Computed values

the aqueous cleavage of the Si-O bond of Si(C3H7)(OH)2-OSiH3 (a cluster model of a low-k film or a silane's monolayer) by HF with H3O⁺ (3 further explicit waters, etchant at 1 mol/L, its parts already together, associative path) was studied in ωB97M-V/SMD//B3LYP-D4 (remark: this method missed its lab check), where its electronic energy of the reactant complex relative to the separated reactants equals -45.3 kJ/mol, its electronic energy of the first transition state relative to the separated reactants (Si-F forms and 3 H transfers) equals 1.4 kJ/mol, its electronic energy of the first intermediate relative to the separated reactants (adduct) equals -53.0 kJ/mol, its electronic energy of the second transition state relative to the separated reactants (2 H transfers) equals -14.0 kJ/mol, its electronic energy of the second intermediate relative to the separated reactants (adduct) equals -33.7 kJ/mol and its electronic energy of the third transition state relative to the separated reactants (Si-O breaks) equals -32.2 kJ/mol. Within ωB97M-V/SMD//B3LYP-D4, the wet-etch step in which HCl in water breaks the Si-Ge bond of the SiGe cluster model SiH2(GeH3)-GeH3 (1 M pre-complexed etchant, +3 explicit H2O, direct reaction, no adduct formed) (remark: this method missed its lab check) is found to have an electronic energy of the reactant complex relative to the separated reactants of -20.8 kJ/mol, an electronic energy of the intermediate relative to the separated reactants (with the bond broken and a new group on the center) of 72.8 kJ/mol, an electronic energy of the second transition state relative to the separated reactants (H transfer) of 75.7 kJ/mol and an electronic energy of the product complex relative to the separated reactants of -55.7 kJ/mol. the aqueous oxidation of the Si-Ge bond of SiH(SiH3)2-GeH3 (a cluster model of SiGe) by H2O2 (3 further explicit waters, etchant at 1 mol/L, multistep oxidation) was studied in ωB97M-V/SMD//B3LYP-D4 (remark: this method missed its lab check), where its electronic energy of the reactant complex relative to the separated reactants equals -23.4 kJ/mol, its electronic energy of the first transition state relative to the separated reactants (Si-O forms and 2 H transfers) equals 56.5 kJ/mol, its electronic energy of the intermediate relative to the separated reactants (adduct) equals 54.5 kJ/mol, its electronic energy of the second transition state relative to the separated reactants (Ge-O forms, Si-Ge breaks, O-O breaks and 2 H transfers) equals 85.0 kJ/mol and its electronic energy of the product complex relative to the separated reactants equals -439.0 kJ/mol. the aqueous cleavage of the Ge-S bond of Ge(OH)3-SGeH3 (a cluster model of sulfur-passivated germanium) by HF (associative pathway, 3 additional explicit waters, etchant concentration 1 mol/L) was studied in ωB97M-V/SMD//B3LYP-D4 (remark: this method missed its lab check), where its electronic energy of the reactant complex relative to the separated reactants equals -35.2 kJ/mol, its electronic energy of the first transition state relative to the separated reactants (Ge-F forms) equals 3.7 kJ/mol, its electronic energy of the intermediate relative to the separated reactants (adduct) equals -50.1 kJ/mol, its electronic energy of the second transition state relative to the separated reactants (Ge-S breaks and 2 H transfers) equals 39.9 kJ/mol and its electronic energy of the product complex relative to the separated reactants equals -22.9 kJ/mol. the aqueous cleavage of the Si-Si bond of Si(SiH3)F2-SiH3 (a cluster model of silicon) by HF (6 further explicit waters, etchant at 1 mol/L, associative path) was studied in ωB97M-V/SMD//B3LYP-D4 (remark: this method missed its lab check), where its electronic energy of the reactant complex relative to the separated reactants equals -38.8 kJ/mol, its electronic energy of the first transition state relative to the separated reactants (Si-F forms) equals -40.0 kJ/mol, its electronic energy of the first intermediate relative to the separated reactants (adduct) equals -63.5 kJ/mol, its electronic energy of the second transition state relative to the separated reactants (Si-Si breaks) equals 8.8 kJ/mol, its electronic energy of the second intermediate relative to the separated reactants (with the bond broken and a new group on the center) equals 3.5 kJ/mol and its electronic energy of the third transition state relative to the separated reactants (2 H transfers) equals 2.4 kJ/mol. Within ωB97M-V/SMD//B3LYP-D4, aqueous-phase Si–C scission by F⁻ in the SiF3-CH(SiH3)2 cluster model of SiC or SiCO (associative pathway, 3 additional explicit waters, etchant concentration 1 mol/L) (remark: this method missed its lab check) is found to have an electronic energy of the reactant complex relative to the separated reactants of -32.2 kJ/mol, an electronic energy of the first transition state relative to the separated reactants (Si-F forms and Si-O forms) of 11.8 kJ/mol, an electronic energy of the intermediate relative to the separated reactants (adduct) of -87.9 kJ/mol, an electronic energy of the second transition state relative to the separated reactants (Si-C breaks and H transfer) of 30.1 kJ/mol and an electronic energy of the product complex relative to the separated reactants of -172.5 kJ/mol. the aqueous cleavage of the Si-C bond of Si(OH)3-CH2SiH3 (a cluster model of SiC or SiCO) by F⁻ (3 further explicit waters, etchant at 1 mol/L, associative path) was studied in ωB97M-V/SMD//B3LYP-D4 (remark: this method missed its lab check), where its electronic energy of the reactant complex relative to the separated reactants equals -60.5 kJ/mol, its electronic energy of the first transition state relative to the separated reactants (Si-F forms) equals -29.9 kJ/mol, its electronic energy of the intermediate relative to the separated reactants (adduct) equals -39.1 kJ/mol, its electronic energy of the second transition state relative to the separated reactants (Si-C breaks and H transfer) equals 69.0 kJ/mol and its electronic energy of the product complex relative to the separated reactants equals -117.8 kJ/mol. Within ωB97M-V/SMD//B3LYP-D4, the aqueous cleavage of the Hf-O bond of Hf(OH)3-OY(OH)2(H2O) (a cluster model of doped or mixed HfO2) by F⁻ (3 additional explicit waters, etchant concentration 1 mol/L, via initial coordination of the entering group to the metal) (remark: this method missed its lab check; includes the metal's uptake of water; the metal may hold too few waters; forms with a further bridge, which can be much lower, were left out) is found to have an electronic energy of the reactant complex relative to the separated reactants of -149.0 kJ/mol, an electronic energy of the first transition state relative to the separated reactants (Hf-F forms) of -128.3 kJ/mol, an electronic energy of the intermediate relative to the separated reactants (with the bond whole and a new group other than water on the metal) of -198.4 kJ/mol, an electronic energy of the second transition state relative to the separated reactants (Hf-O breaks) of -139.7 kJ/mol and an electronic energy of the product complex relative to the separated reactants of -142.0 kJ/mol. Within ωB97M-V/SMD//B3LYP-D4, the combined attack of HF and H3O⁺ on a Hf(OH)3-OHf(OH)3 cluster representing HfO2 with Hf–O bond rupture in aqueous medium (3 additional explicit water molecules, 1 M preassociated etchant, incoming ligand binds to the metal first) (remark: this method missed its lab check; includes the metal's uptake of water; the metal may hold too few waters; forms with a further bridge, which can be much lower, were left out) is found to have an electronic energy of the reactant complex relative to the separated reactants of -244.5 kJ/mol, an electronic energy of the first transition state relative to the separated reactants (Hf-F forms) of -215.5 kJ/mol, an electronic energy of the intermediate relative to the separated reactants (with the bond whole and a new group other than water on the metal) of -289.1 kJ/mol, an electronic energy of the second transition state relative to the separated reactants (Hf-O breaks) of -224.7 kJ/mol and an electronic energy of the product complex relative to the separated reactants of -255.9 kJ/mol. aqueous Si-N bond scission in Si(NHSiH3)(NH2)2-NHSiH3 (a cluster representing silicon nitride) by HF in the presence of H3O⁺ (3 more waters included explicitly, 1 mol dm⁻³ etchant with its components already associated, proceeds associatively) was studied in ωB97M-V/SMD//B3LYP-D4 (remark: this method missed its lab check), where its electronic energy of the reactant complex relative to the separated reactants equals -100.6 kJ/mol, its electronic energy of the first transition state relative to the separated reactants (Si-F forms) equals -97.8 kJ/mol, its electronic energy of the first intermediate relative to the separated reactants (adduct) equals -196.3 kJ/mol, its electronic energy of the second transition state relative to the separated reactants (Si-O forms) equals -147.3 kJ/mol, its electronic energy of the second intermediate relative to the separated reactants (adduct) equals -173.4 kJ/mol and its electronic energy of the third transition state relative to the separated reactants (H transfer) equals -146.1 kJ/mol. the aqueous cleavage of the Si-O bond of Si(OSiH3)2(OH)-OSiH3 (a cluster model of SiO2) by OH⁻ (3 further explicit waters, etchant at 1 mol/L, associative path) was studied in ωB97M-V/SMD//B3LYP-D4 (remark: this method missed its lab check), where its electronic energy of the reactant complex relative to the separated reactants equals -93.5 kJ/mol, its electronic energy of the first transition state relative to the separated reactants (Si-O forms and 2 H transfers) equals -35.2 kJ/mol, its electronic energy of the intermediate relative to the separated reactants (adduct) equals -98.1 kJ/mol, its electronic energy of the second transition state relative to the separated reactants (Si-O breaks) equals -60.1 kJ/mol and its electronic energy of the product complex relative to the separated reactants equals -91.0 kJ/mol. Within ωB97M-V/SMD//B3LYP-D4, the aqueous cleavage of the Ge-H bond of Ge(GeH3)F2-H (a cluster model of germanium) by HF2⁻ (3 further explicit waters, etchant at 1 mol/L, associative path) (remark: this method missed its lab check) is found to have an electronic energy of the reactant complex relative to the separated reactants of -36.1 kJ/mol, an electronic energy of the first intermediate relative to the separated reactants (adduct) of -54.7 kJ/mol, an electronic energy of the second transition state relative to the separated reactants (Ge-F forms and 2 H transfers) of -1.3 kJ/mol, an electronic energy of the second intermediate relative to the separated reactants (adduct) of -2.6 kJ/mol, an electronic energy of the third transition state relative to the separated reactants (Ge-H breaks and H transfer) of 47.9 kJ/mol and an electronic energy of the product complex relative to the separated reactants of -68.7 kJ/mol. Within ωB97M-V/SMD//B3LYP-D4, the aqueous cleavage of the Si-H bond of Si(OSiH3)3-H (a cluster model of silicon's native oxide) by NH2O⁻ (3 further explicit waters, etchant at 1 mol/L, associative path) (remark: this method missed its lab check) is found to have an electronic energy of the reactant complex relative to the separated reactants of -29.0 kJ/mol, an electronic energy of the first transition state relative to the separated reactants (Si-O forms) of -30.8 kJ/mol, an electronic energy of the first intermediate relative to the separated reactants (adduct) of -89.7 kJ/mol, an electronic energy of the second transition state relative to the separated reactants (Si-O forms and H transfer) of -50.5 kJ/mol, an electronic energy of the second intermediate relative to the separated reactants (adduct) of -76.8 kJ/mol and an electronic energy of the third transition state relative to the separated reactants (Si-H breaks and H transfer) of -35.4 kJ/mol. acid hydrolysis of the Sc–O bond in the Sc2O3 cluster model Sc(OH)F(H2O)-OSc(OH)2(H2O) by aqueous H3O⁺ (3 more waters included explicitly, 1 mol dm⁻³ etchant, proceeds by hydrolysis) was studied in ωB97M-V/SMD//B3LYP-D4 (remark: this method missed its lab check; includes the metal's uptake of water; the metal may hold too few waters; forms with a further bridge, which can be much lower, were left out), where its electronic energy of the reactant complex relative to the separated reactants equals -202.6 kJ/mol, its electronic energy of the transition state relative to the separated reactants (Sc-O breaks) equals -152.0 kJ/mol and its electronic energy of the product complex relative to the separated reactants equals -154.1 kJ/mol. Within ωB97M-V/SMD//B3LYP-D4, the aqueous cleavage of the In-O bond of In(OH)F(H2O)-OIn(OH)2(H2O) (a cluster model of In2O3) by water (3 further explicit waters, in pure water, hydrolysis) (remark: this method missed its lab check; includes the metal's uptake of water; the metal may hold too few waters; forms with a further bridge, which can be much lower, were left out) is found to have an electronic energy of the reactant complex relative to the separated reactants of -112.6 kJ/mol, an electronic energy of the transition state relative to the separated reactants (In-O breaks) of -69.9 kJ/mol and an electronic energy of the product complex relative to the separated reactants of -81.4 kJ/mol. the aqueous cleavage of the Si-N bond of Si(NH2)3-NHSiH3 (a cluster model of silicon nitride) by water (helped by acetic acid) (associative pathway, 3 additional explicit waters, etchant concentration 1 mol/L) was studied in ωB97M-V/SMD//B3LYP-D4 (remark: this method missed its lab check), where its electronic energy of the reactant complex relative to the separated reactants equals -58.6 kJ/mol, its electronic energy of the first transition state relative to the separated reactants (Si-O forms) equals -40.6 kJ/mol, its electronic energy of the first intermediate relative to the separated reactants (adduct) equals -72.6 kJ/mol, its electronic energy of the second transition state relative to the separated reactants (H transfer) equals -71.6 kJ/mol, its electronic energy of the second intermediate relative to the separated reactants (adduct) equals -80.4 kJ/mol and its electronic energy of the third transition state relative to the separated reactants (H transfer) equals -52.3 kJ/mol. acid hydrolysis of the Zr–O bond in the ZrO2 cluster model Zr(OH)2F-OZr(OH)3 by aqueous H3O⁺ (3 more waters included explicitly, 1 mol dm⁻³ etchant, proceeds by hydrolysis) was studied in ωB97M-V/SMD//B3LYP-D4 (remark: this method missed its lab check; includes the metal's uptake of water; the metal may hold too few waters; forms with a further bridge, which can be much lower, were left out), where its electronic energy of the reactant complex relative to the separated reactants equals -189.7 kJ/mol, its electronic energy of the transition state relative to the separated reactants (Zr-O breaks) equals -130.0 kJ/mol and its electronic energy of the product complex relative to the separated reactants equals -146.8 kJ/mol. Si–Si bond cleavage by water in the presence of aqueous F⁻ in the Si model cluster Si(SiH3)(OH)2-SiH3 (associative pathway, 3 additional explicit waters, etchant concentration 1 mol/L) was studied in ωB97M-V/SMD//B3LYP-D4 (remark: this method missed its lab check), where its electronic energy of the reactant complex relative to the separated reactants equals -54.4 kJ/mol, its electronic energy of the first transition state relative to the separated reactants (Si-O forms and H transfer) equals 9.6 kJ/mol, its electronic energy of the first intermediate relative to the separated reactants (adduct) equals -3.4 kJ/mol, its electronic energy of the second transition state relative to the separated reactants (Si-Si breaks) equals 4.4 kJ/mol, its electronic energy of the second intermediate relative to the separated reactants (with the bond broken and a new group on the center) equals -13.0 kJ/mol and its electronic energy of the third transition state relative to the separated reactants (2 H transfers) equals -2.8 kJ/mol. F⁻-mediated splitting of Si(NH2)3-NHBH2 (SiBN model cluster) at its Si–N bond under aqueous conditions (associative pathway, 3 additional explicit waters, etchant concentration 1 mol/L) was studied in ωB97M-V/SMD//B3LYP-D4 (remark: this method missed its lab check), where its electronic energy of the reactant complex relative to the separated reactants equals -44.3 kJ/mol, its electronic energy of the first transition state relative to the separated reactants (Si-F forms) equals -7.1 kJ/mol, its electronic energy of the intermediate relative to the separated reactants (adduct) equals -40.1 kJ/mol, its electronic energy of the second transition state relative to the separated reactants (Si-N breaks and H transfer) equals 44.2 kJ/mol and its electronic energy of the product complex relative to the separated reactants equals -78.4 kJ/mol. Si–N bond rupture upon H3PO4 attack on the silicon nitride model compound SiF3-NHSiH3 in aqueous media (associative pathway, 3 additional explicit waters, etchant concentration 1 mol/L) was studied in ωB97M-V/SMD//B3LYP-D4 (remark: this method missed its lab check), where its electronic energy of the reactant complex relative to the separated reactants equals -34.1 kJ/mol, its electronic energy of the first transition state relative to the separated reactants (Si-O forms) equals -37.4 kJ/mol, its electronic energy of the first intermediate relative to the separated reactants (adduct) equals -60.3 kJ/mol, its electronic energy of the second transition state relative to the separated reactants (H transfer) equals -39.8 kJ/mol, its electronic energy of the second intermediate relative to the separated reactants (adduct) equals -84.0 kJ/mol and its electronic energy of the third transition state relative to the separated reactants (Si-O forms) equals -61.3 kJ/mol. the aqueous cleavage of the Si-O bond of Si(NHSiH3)2(OH)-OSiH3 (a cluster model of silicon oxynitride) by HF with H3O⁺ (3 further explicit waters, etchant at 1 mol/L, its parts already together, associative path) was studied in ωB97M-V/SMD//B3LYP-D4 (remark: this method missed its lab check), where its electronic energy of the reactant complex relative to the separated reactants equals -53.2 kJ/mol, its electronic energy of the first transition state relative to the separated reactants (Si-F forms and H transfer) equals -47.2 kJ/mol, its electronic energy of the first intermediate relative to the separated reactants (adduct) equals -98.6 kJ/mol, its electronic energy of the second transition state relative to the separated reactants (H transfer) equals -76.8 kJ/mol, its electronic energy of the second intermediate relative to the separated reactants (adduct) equals -116.9 kJ/mol and its electronic energy of the third transition state relative to the separated reactants (Si-O forms) equals -90.8 kJ/mol. Within ωB97M-V/SMD//B3LYP-D4, F⁻-mediated splitting of Ge(OH)2F-SiH3 (SiGe model cluster) at its Ge–Si bond under aqueous conditions (associative pathway, 3 additional explicit waters, etchant concentration 1 mol/L) (remark: this method missed its lab check) is found to have an electronic energy of the reactant complex relative to the separated reactants of -55.0 kJ/mol, an electronic energy of the first transition state relative to the separated reactants (Ge-F forms) of -60.1 kJ/mol, an electronic energy of the first intermediate relative to the separated reactants (adduct) of -74.0 kJ/mol, an electronic energy of the second transition state relative to the separated reactants (Ge-Si breaks) of 87.9 kJ/mol, an electronic energy of the second intermediate relative to the separated reactants (with the bond broken and a new group on the center) of 86.4 kJ/mol and an electronic energy of the third transition state relative to the separated reactants (H transfer) of 94.6 kJ/mol. Within ωB97M-V/SMD//B3LYP-D4, the aqueous cleavage of the Si-Si bond of SiH(SiH3)2-SiH3 (a cluster model of silicon) by NH2O⁻ (3 further explicit waters, etchant at 1 mol/L, associative path) (remark: this method missed its lab check) is found to have an electronic energy of the reactant complex relative to the separated reactants of -37.3 kJ/mol, an electronic energy of the first transition state relative to the separated reactants (Si-O forms) of -32.1 kJ/mol, an electronic energy of the first intermediate relative to the separated reactants (adduct) of -47.8 kJ/mol, an electronic energy of the second intermediate relative to the separated reactants (with the bond broken and a new group on the center) of -7.7 kJ/mol, an electronic energy of the third transition state relative to the separated reactants (Si-O forms and H transfer) of 17.1 kJ/mol and an electronic energy of the product complex relative to the separated reactants of -110.3 kJ/mol. Within ωB97M-V/SMD//B3LYP-D4, the aqueous cleavage of the Si-O bond of SiF-O at a corner of the cube Si8O12, whose other corners bear H (a cluster model of SiO2) by water (associative reaction in pure water with 3 more waters included explicitly) (remark: this method missed its lab check) is found to have an electronic energy of the reactant complex relative to the separated reactants of -23.6 kJ/mol, an electronic energy of the first transition state relative to the separated reactants (Si-O forms) of -2.8 kJ/mol, an electronic energy of the first intermediate relative to the separated reactants (adduct) of -42.6 kJ/mol, an electronic energy of the second transition state relative to the separated reactants (H transfer) of -31.1 kJ/mol, an electronic energy of the second intermediate relative to the separated reactants (adduct) of -35.1 kJ/mol and an electronic energy of the third transition state relative to the separated reactants (Si-O breaks and H transfer) of 16.9 kJ/mol.